Computed values

[MS0] bismuth niobium oxide (BiNbO₄) in Cmc2₁: hole mass (harmonic mean over directions) = 1.463 m_e, median energy of the optical transitions = 5.973 eV